r2SCAN ΔSCF on r2SCAN+rVV10 geometries predicts that a surface Ru atom (bonded to 6 Al and 4 Ru, and to 2 C of the adsorbate; 0.1 Å above the adsorbate-free surface's top heavy atom; one of 2 alike) beside intact adsorbed benzotriazole on clean (110) surface of RuAl (adsorbate coverage of 1.00 per nm²) (remark: its lab check passed, but had no case like this) has a ΔEB(Ru 3d5/2) relative to the substrate line of 0.27 eV, a Ru 3d5/2 CLS in the initial-state approximation, relative to the substrate peak of 0.22 eV and a relaxation contribution to the Ru 3d5/2 chemical shift with respect to the substrate peak of 0.05 eV.